DFT results

We ran DFT (r2SCAN) on a neutral Zr-on-Hf antisite in HfZrN2 (I41/amd) (32-atom cell) and found that its density of states within about 0.4 eV of the Fermi energy is 0.302 states/eV per atom.
We ran DFT (PBEsol) on Ti3Al3Si2C4 (No. 156) and found that its density of states within about 0.4 eV of the Fermi energy is 0.234 states/eV per atom.